First-principles data

Within HSE06 on r2SCAN geometries, an O atom (neighbours Ga at 1.93 Å (which has 4 O), Ga at 2.00 Å (6 O), In at 2.23 Å (5 O), In at 2.55 Å (5 O); 2.48 Å from the defect) at an O vacancy (charge 0; the missing O was bonded to 1 In, 1 Ga and 2 Zn; nearest metals Zn at 1.8 Å, Ga at 1.9 Å, In at 2.0 Å, Zn at 2.5 Å and Zn at 3.7 Å) in InGaZnO4 quenched into the amorphous state at 270 K ps⁻¹ (remark: such values missed their lab check; a learned potential made the glass; the sign means little, as η is near 1) is found to have a C_Q(¹⁷O) of 3.91 MHz and a η (EFG) of 0.92.

Butylamine adsorbed on SiOCH model surface of methylated a-SiO2 (2.8 Si-CH3/nm², 1.4 OH/nm²) (1.45 nm² supercell) was studied in transition-state theory on ωB97M-V//r2SCAN+rVV10 (remark: not checked against measurements; one patch of a glass that a learned potential made; the slab may have a lower form), where its activation energy for molecular desorption from the Arrhenius equation at 250 °C equals 0.94 eV, its base-10 logarithm of the rate constant for desorption of the intact molecule in s⁻¹ at 150 °C equals 6.7, its base-10 logarithm of the rate constant for desorption of the intact molecule in s⁻¹ at 250 °C equals 8.9, its base-10 logarithm of the rate constant for desorption of the intact molecule in s⁻¹ at 350 °C equals 10.3 and its base-10 logarithm of the rate constant for desorption of the intact molecule in s⁻¹ at 450 °C equals 11.4.